First-principles data

According to DFT-r2SCAN, the (100) facet of dicobalt germanide in Pnma (film 9.9 angstroms in thickness) has a mean NN distance of 2.339 Å, a film thickness t from the outermost nuclear positions of 8.954 Å and a minimum nearest-neighbour distance of 2.265 Å. According to DFT-PBEsol, a neutral V_C center (site 3 of 4) in TaZr₇C₄N₄ in Pm (32-atom cell, chemical potentials of the pure elements) has an E_form of 0.51 eV. At the r2SCAN+D3(BJ)-ATM level, the (112̄0) facet of Al₂ZnBa in R3̄m (film 4.3 angstroms in thickness) shows an E_vac − E_F of 3.38 eV. At the DFT-PBEsol level, HgMgSi₂P₄ in I4̄ shows a static ε_r of 13.9.